Simulation summary

| Crystal | Method | Remark | Result |
|---|---|---|---|
| gas-phase proton-transfer reaction Ga(CH3)(OH)2 + H2O → Ga(OH)3 + CH4 | ωB97M-V//ωB97X-D3(BJ) | - | heat of reaction ΔH at 298 K -55.6 kJ/mol; free enthalpy of reaction ΔrG at 100 °C and 1 bar -45.2 kJ/mol; free enthalpy of reaction ΔrG at 200 °C and 1 bar -42.7 kJ/mol; free enthalpy of reaction ΔrG at 300 °C and 1 bar -40.2 kJ/mol; free enthalpy of reaction ΔrG at 400 °C and 1 bar -37.7 kJ/mol |
| reaction of gaseous BHCl2 with BH3 to give two molecules of BH2Cl | r2SCAN-D4//ωB97X-D3(BJ) | not checked against measurements | heat of reaction ΔH at 298 K -8.9 kJ/mol |